First-principles data

According to GGA-PBEsol, a (11-20)-oriented Au3Ag2In4 surface in P3m1 (6.7 Å thick film) has an E_vac − EF of 4.38 eV.
According to DD-RSH-CAM+SOC, a neutral O vacancy (site 2 of 2) in BaSrW2O8 in I-4m2 (36-atom cell) has a calculated maximum bandgap in the neighbourhood of the Fermi energy of 4.974 eV and a calculated HOMO-LUMO energy gap ΔEHL of 4.974 eV.